Simulation summary

formula, case, method, remark, log10 of the elementary-step rate per free surface site in s⁻¹ from the gas at p = 1 Torr and T = 25 °C, log10 of the elementary-step rate per free surface site in s⁻¹ from the gas at p = 1 Torr and T = 250 °C, log10 of the elementary-step rate per free surface site in s⁻¹ from the gas at p = 1 Torr and T = 600 °C, common logarithm of the rate coefficient in s⁻¹ for crossing the barrier from the adsorbed state at 25 °C, common logarithm of the rate coefficient in s⁻¹ for crossing the barrier from the adsorbed state at 250 °C, common logarithm of the rate coefficient in s⁻¹ for crossing the barrier from the adsorbed state at 600 °C
Si(111):F (1 F per top Si), "etch step (*Si)3SiF + NH3(g) → (*Si)3Si(NH2) + HF(g) (NH3 replacing F), simulation cell of 1.15 nm²", transition-state theory on r2SCAN+rVV10, this method missed its lab check on barriers; the products lie above the transition state, -0.9, 0.1, 0.7, 5.1, 8.2, 9.9